First-principles data

formula & symmetry & theory & formation energy from the elements [eV per atom] & measured \\
\hline
Mg$_{2}$Hf$_{3}$TiCo$_{2}$Ni$_{4}$Sb$_{6}$ & P3m1 & r2SCAN & -0.64 & - \\
silver sulphide & Pn$\bar{3}$m & r²SCAN+rVV10 & 0.00 & Ag2S (α orthorhombic, P21/c): formation enthalpy -32.59 kJ/mol (298.15 K) \\
silver nitrate & P2$_{1}$2$_{1}$2$_{1}$ & HSE06+D3 & -0.22 & AgNO3 (Pbca): formation enthalpy -120.5 kJ/mol (298 K) \\
AlHfNbO$_{6}$ & P4$_{2}$nm & SCAN & -3.28 & - \\
Cr3Si4 & I4/mmm & r2SCAN & -0.19 & - \\
TlSc$_{4}$Te$_{7}$ & P$\bar{3}$m1 & r2SCAN & -1.20 & - \\
ScHfTe$_{3}$ & R$\bar{3}$ & r2SCAN & -1.18 & - \\
Sr$_{2}$In$_{3}$GaAs$_{4}$ & P3m1 & r2SCAN & -0.79 & - \\